Simulation summary

When Fe substituting for Hf (FeHf) in m-HfO2 (ground-state configuration in each charge state) is calculated with DD-r2SCAN (remark: not checked against measurements), the relaxation volume ΔV_rel of the -1 charge state, Fermi energy at the valence band edge is -1.0 Å³ and the relaxation volume ΔV_rel of the -1 charge state, Fermi energy at the conduction band edge is -2.3 Å³.
We ran DD-r2SCAN on a pair made of F at an interstitial site and P substituting for Si (F(i)–P(Si)) in 4H-SiC (space group P63mc, no. 186) (ground-state configuration in each charge state) (remark: the pair may not be bound; not checked against measurements) and found that its relaxation volume ΔV_rel of the +2 charge state, Fermi energy at the valence band edge is 7.5 Å³, its relaxation volume ΔV_rel of the +2 charge state, Fermi energy at the conduction band edge is 8.5 Å³, its change in formation energy per unit tensile biaxial strain in the (001) plane for charge state +2 with the Fermi level at the valence band maximum is -62 meV/%, its minimum ∂E_form/∂ε over orientations, uniaxial tension along [100] with lateral relaxation, charge state +2, Fermi level at Ev is -26 meV/% and its formation energy change per unit tensile strain under [100] uniaxial stress, highest value over orientations, q = +2, EF at the valence band maximum is -23 meV/%.
When a pair made of Zn at a substitutional site and N at a substitutional site (ZnSi–NSi) in diamond cubic Si (ground-state configuration in each charge state) is calculated with r2SCAN, the Ω_rel at q = 0 is -21.7 Å³, the lowest (most negative or least positive) strain derivative of the formation energy among defect orientations, (001) biaxial tension, q = 0 is 126 meV/%, the largest (most positive or least negative) strain derivative of the formation energy among defect orientations, (001) biaxial tension, q = 0 is 186 meV/%, the rate of change of the formation energy with uniaxial-stress tensile strain along [110], q = 0, lowest value over orientations is 45 meV/% and the dE_f/dε for uniaxial stress ∥ [110] (ε > 0 in tension, q = 0, max. over orientations) is 130 meV/%.